Cs2La2Te3S [P3m1] was studied in r²SCAN+rVV10, where its cell volume per atom equals 39.8 Å3/atom.
Ag2 Cu1 Sr3 [Pnma, No. 62] was studied in DFT (r2SCAN), where its cell volume per atom equals 30.9 Å3/atom.
Within DFT (r2SCAN), Pt2 Sn4 Sr1 [Pnma, No. 62] is found to have a cell volume per atom of 22.9 Å3/atom.
Within DFT (r2SCAN), In1 Ir2 Si1 [P2/m, No. 10] is found to have a cell volume per atom of 15.2 Å3/atom.
Within DFT (r2SCAN), Ni2 Pt1 Zn2 [C2/m, No. 12] is found to have a cell volume per atom of 12.5 Å3/atom.
Within DFT (r2SCAN), Ac1 N4 V1 Zn2 [I-42m, No. 121] is found to have a cell volume per atom of 13.2 Å3/atom.
NH4BeCl3 [P1] was studied in r²SCAN+rVV10, where its cell volume per atom equals 13.6 Å3/atom.
BeCoI4 [I-4] was studied in r²SCAN+U+rVV10, where its cell volume per atom equals 34.2 Å3/atom.
K2 Mn1 O12 U3 [R-3m, No. 166] was studied in r²SCAN+U, where its cell volume per atom equals 17.1 Å3/atom.
Within DFT (r2SCAN), Cr1 In1 Rh2 [Fm-3m, No. 225] is found to have a cell volume per atom of 15.2 Å3/atom.
Within DFT (r2SCAN), Mg11 Sr1 Zn1 [C2/m, No. 12] is found to have a cell volume per atom of 23.8 Å3/atom.
Within r²SCAN+rVV10, LiNb2Po4OCl10 [P1] is found to have a cell volume per atom of 27.6 Å3/atom.
Au1 Ge4 La2 Pt3 [P-4m2, No. 115] was studied in DFT (r2SCAN), where its cell volume per atom equals 19.8 Å3/atom.
Mg1 Zr5 [P4/mmm, No. 123] was studied in DFT (r2SCAN), where its cell volume per atom equals 23.2 Å3/atom.
Cr4 Ga3 N3 Sc2 [C2/c, No. 15] was studied in DFT (r2SCAN), where its cell volume per atom equals 12.8 Å3/atom.
potassium hexahydridoplatinate(IV) [Fm-3m, No. 225] was studied in DFT (r2SCAN), where its cell volume per atom equals 14.8 Å3/atom.
Within DFT (r2SCAN), neodymium diselenide [P4/nmm, No. 129] is found to have a cell volume per atom of 24.8 Å3/atom.
Ba4ZnIr2O10 [Cmc21] was studied in DFT (r2SCAN), where its cell volume per atom equals 15.2 Å3/atom.
Within r²SCAN+U, NaAgCrCl6 [C2] is found to have a cell volume per atom of 24.1 Å3/atom.
Within DFT (r2SCAN), Bi1 Fe6 Sc12 [Im-3, No. 204] is found to have a cell volume per atom of 20.0 Å3/atom.
Within r²SCAN+rVV10, K3PmHo2Se6 [C2/m] is found to have a cell volume per atom of 28.8 Å3/atom.
CsRbHfO3 [C2/c] was studied in DFT (r2SCAN), where its cell volume per atom equals 21.2 Å3/atom.
Within r²SCAN+rVV10, Co1 Cr1 Cs2 S4 [Fddd, No. 70] is found to have a cell volume per atom of 28.3 Å3/atom.
K2Cu2ZrTe4 [C222] was studied in r²SCAN+rVV10, where its cell volume per atom equals 29.9 Å3/atom.